We ran OFR2 on Cd4SnS3Te2 (Cm) and found that its DOS within ~0.4 eV of E$_{F}$ is 0.177 states/eV per atom.

When tungsten at the zirconium position (W$_{Zr}$) (site 1 of 2) in ordered Zr$_{0.6}$Ti$_{0.4}$N (C2/m) (1/15 substitution) is calculated with HSE03, the DOS within ~0.4 eV of E$_{F}$ is 0.322 states/eV per atom.

We ran r²SCAN+rVV10 on C$_{4}$Mo$_{2}$TaW (P3m1) and found that its DOS within ~0.4 eV of E$_{F}$ is 0.330 states/eV per atom.

We ran r2SCAN meta-GGA on lead at the tantalum position (Pb$_{Ta}$) in C$_{4}$Ta$_{2}$Ti$_{3}$ (C2/m) (1/6 substitution) and found that its DOS within ~0.4 eV of E$_{F}$ is 0.311 states/eV per atom.

We ran DFT (PBEsol) on Pt$_{5}$Sc (P6/mmm) and found that its DOS within ~0.4 eV of E$_{F}$ is 0.718 states/eV per atom.

When arsenic at the aluminum position (As$_{Al}$) in B8 aluminum monophosphide (1/18 substitution) is calculated with HSE06 hybrid DFT, the DOS within ~0.4 eV of E$_{F}$ is 0.110 states/eV per atom.

We ran DFT (PBEsol) on a neutral carbon-on-nitrogen antisite (C$_{N}$) in CN$_{2}$Ta$_{6}$ (P$\bar{3}$m1) (36-atom supercell) and found that its DOS within ~0.4 eV of E$_{F}$ is 0.366 states/eV per atom.

We ran BEEF-vdW on Al$_{3}$CTa$_{5}$ (P$\bar{3}$1m) and found that its DOS within ~0.4 eV of E$_{F}$ is 0.413 states/eV per atom.

When a neutral zirconium-on-hafnium antisite (Zr$_{Hf}$) in HfN$_{4}$Y$_{2}$Zr (P2/m) (32-atom supercell) is calculated with r2SCAN meta-GGA, the DOS within ~0.4 eV of E$_{F}$ is 0.222 states/eV per atom.

When HfRu2In (P4/mmm) is calculated with HSE06 hybrid DFT, the DOS within ~0.4 eV of E$_{F}$ is 0.409 states/eV per atom.

When silicon at the bismuth position (Si$_{Bi}$) (5-fold site) in BaBi$_{2}$PdRh (P$\bar{1}$) (1/12 substitution) is calculated with WC, the DOS within ~0.4 eV of E$_{F}$ is 0.604 states/eV per atom.

When antimony at the arsenic position (Sb$_{As}$) (next to 6 Os and 3 Zr) in AsOsZr (P31m) (1/9 substitution) is calculated with DFT (PBEsol) (remark: doubtful: the cells may differ in a second way, such as a distortion that only some of them made, so their differences needn't come from the stated change), the DOS within ~0.4 eV of E$_{F}$ is 0.469 states/eV per atom.

When a neutral titanium monovacancy (v$_{Ti}$) (site 4 of 4) in N$_{6}$Ti$_{4}$VZr (P1) (36-atom supercell) is calculated with HSE06 hybrid DFT, the DOS within ~0.4 eV of E$_{F}$ is 0.227 states/eV per atom.

We ran BEEF-vdW on L12 Ni$_{3}$Pt and found that its DOS within ~0.4 eV of E$_{F}$ is 1.458 states/eV per atom, its spin polarization near the Fermi level is -56.70 % and its largest atomic spin magnetic moment is 0.708 μ_B.

We ran TM on InMg$_{2}$Rh$_{4}$Ti (P4/mmm) and found that its DOS within ~0.4 eV of E$_{F}$ is 0.281 states/eV per atom.

When a neutral selenium-on-antimony antisite (Se$_{Sb}$) (site 2 of 2) in Sb$_{4}$Sc$_{5}$Se (Immm) (30-atom supercell) is calculated with HSE06 hybrid DFT, the DOS within ~0.4 eV of E$_{F}$ is 0.272 states/eV per atom.